Simulation summary

With DFT (PBEsol), we obtain for AlMgSi (P4/nmm) a volume per atom of 18 Å^3/atom.